DFT (LDA) predicts that YPtAu2 (I4/mmm) (remark: doubtful: it includes the strain energy of another functional's geometry) has a formation energy from the elements of -0.80 eV/atom. MS2 gives RuNiCu2Al4 (Pmmm) a formation energy from the elements of -0.49 eV/atom.